First-principles data

| formula | symmetry | system | experiment | functional | remark | result |
|---|---|---|---|---|---|---|
| RuNi | R-3m | (10-10) surface, 3.7 Å film | - | PBEsol | - | vacuum work function 4.83 eV |
| (110)-oriented Al2CuCo surface | P4/mmm, No. 123 | film thickness 10.1 Å | - | PBEsol | doubtful | spin polarization near the Fermi level -16.72 % |
| PdPtSi2 | Pmn21, No. 31 | - | - | PBEsol | - | formation energy per atom -0.69 eV per atom |
| CuInSe2 (copper indium diselenide) | R3m, No. 160 | - | CuInSe2 (chalcopyrite, I-42d): density 5.77 g/cm³ | PBEsol | - | cell length a 4.079 Å; lattice constant c 20.01 Å; volumetric mass density 5.811 g/cm³; average nearest-neighbor distance 2.450 Å; minimum nearest-neighbour distance 2.388 Å |
| HfTi4Se10 | P-3m1 | - | - | PBE | - | density of electronic states g(E) within roughly 0.4 eV on either side of the Fermi level 0.290 states/eV per atom |
| Sr2CuO3 | Immm | (001) surface, 6.4 Å film | - | PBE+D3 | - | vacuum work function 2.01 eV |
| alpha-germanium selenide | Pnma, No. 62 | isolated sheet, 1L | - | rVV10 | - | cleavage energy 0.49 J/m² |
| cubic perovskite barium zirconate | - | N-on-O substitution, dopant: N, 16.7% | - | TPSS | - | total spin magnetic moment of the cell 1 Bohr magnetons; highest spin moment of any atom 0.546 Bohr magnetons |
| (100)-oriented TiWO4 surface | Cmmm, No. 65 | film thickness 10.0 Å | - | PBE | - | E_surf 0.95 J/m² |
| TaWMoAsP2 | Cm | - | - | LDA | - | density of electronic states g(E) within roughly 0.4 eV on either side of the Fermi level 0.418 states/eV per atom; mixing enthalpy with respect to Amm2 TaWMoP3 and Amm2 TaWMoAs3 17.11 meV per atom |
| PdS2 | - | neutral S-on-Pd antisite in a sheet, 24-atom cell, S-rich | - | PBEsol | - | formation energy E_f 0.83 eV |
| (100)-oriented ordered Ta0.25Nb0.75S2 surface | Cmmm, No. 65 | film thickness 8.5 Å | - | WC | doubtful: it includes the strain energy of another functional's geometry | E_surf 0.46 J/m² |